Computed values

Compound & Space group & Method & Volume [Å³/atom] \\
\hline
Ti2NbN3 & C2/m & SevenNet-0 (machine-learned potential) & 10.1 \\